Simulation summary

(001)-oriented Au2Pd5Sb surface (I4/mmm, no. 139) / r2SCAN meta-GGA / CO adsorption energy using the regularized-restored SCAN (r²SCAN) functional -1.77 eV
Al5O7(OH) (P63mc), (10-10) surface / r2SCAN meta-GGA / CO adsorption energy using the regularized-restored SCAN (r²SCAN) functional -0.45 eV / N2 adsorption energy using the regularized-restored SCAN (r²SCAN) functional -0.12 eV / adsorption energy of CO relative to that of N2 at the r²SCAN level -0.33 eV
Nb2SnB (P63/mmc), (0001) surface / r2SCAN meta-GGA / CO adsorption energy using the regularized-restored SCAN (r²SCAN) functional -2.99 eV
(001)-oriented AlCuP2S6 surface (P21, no. 4), slab: large / r2SCAN meta-GGA / CO adsorption energy using the regularized-restored SCAN (r²SCAN) functional -0.42 eV
(2-1-12)-oriented C8Nb6Zr3 surface (P-31m, no. 162), slab: large / r2SCAN meta-GGA / CO adsorption energy using the regularized-restored SCAN (r²SCAN) functional -2.107 eV
(001)-oriented AuPdPr surface (C2/m, no. 12) / r2SCAN meta-GGA / CO adsorption energy using the regularized-restored SCAN (r²SCAN) functional -0.67 eV
(100)-oriented Ir3NiSi2 surface (P-4m2, no. 115) / r2SCAN meta-GGA / CO adsorption energy using the regularized-restored SCAN (r²SCAN) functional -2.40 eV
Zr2PbN (P63/mmc), (0001) surface / r2SCAN meta-GGA / CO adsorption energy using the regularized-restored SCAN (r²SCAN) functional -3.242 eV
(20-1)-oriented Ni2Rh3 surface (C2/m, no. 12), slab: large / r2SCAN meta-GGA / CO adsorption energy using the regularized-restored SCAN (r²SCAN) functional -2.141 eV
(11-21)-oriented Fe2P-type GePt2 surface (P-62m, no. 189) / r2SCAN meta-GGA / CO adsorption energy using the regularized-restored SCAN (r²SCAN) functional -1.833 eV
(110)-oriented B2 AlPd surface / r2SCAN meta-GGA / CO adsorption energy using the regularized-restored SCAN (r²SCAN) functional -0.49 eV
Ag2In2SeS3 (C2), (101) surface / r2SCAN meta-GGA / CO adsorption energy using the regularized-restored SCAN (r²SCAN) functional -0.31 eV / H2O adsorption energy using the regularized-restored SCAN (r²SCAN) functional -1.02 eV / adsorption energy of CO relative to that of H2O at the r²SCAN level 0.71 eV
(201)-oriented FePd6Ta surface (P4/mmm, no. 123) / r2SCAN meta-GGA / CO adsorption energy using the regularized-restored SCAN (r²SCAN) functional -1.159 eV
CaPdAl (Pbcm), (100) surface / r2SCAN meta-GGA / CO adsorption energy using the regularized-restored SCAN (r²SCAN) functional -1.51 eV
(010)-oriented Pd3SbSn2 surface (Cmcm, no. 63) / r2SCAN meta-GGA / CO adsorption energy using the regularized-restored SCAN (r²SCAN) functional -0.66 eV
(100)-oriented rocksalt manganese(II) oxide surface / r2SCAN meta-GGA / CO adsorption energy using the regularized-restored SCAN (r²SCAN) functional -0.32 eV / H2O adsorption energy using the regularized-restored SCAN (r²SCAN) functional -0.54 eV / adsorption energy of CO relative to that of H2O at the r²SCAN level 0.22 eV
(11-20)-oriented CeMg2Rh3 surface (P-3m1, no. 164) / r2SCAN meta-GGA / CO adsorption energy using the regularized-restored SCAN (r²SCAN) functional -1.90 eV
(114)-oriented Al11Ti5 surface (P4mm, no. 99) / r2SCAN meta-GGA / CO adsorption energy using the regularized-restored SCAN (r²SCAN) functional -2.22 eV